crystal & case & functional & remark & work function of the uncoated surface [eV] \\
\hline
bare Cu(111) & ordered monolayer of the thiol C6HF5S (R-SH → RS* + ½ H2, R = pentafluorophenyl), 3.64 molecules per nm², 2 per cell & r2SCAN+rVV10 on rev-vdW-DF2 geometries & not checked against measurements & 4.98 \\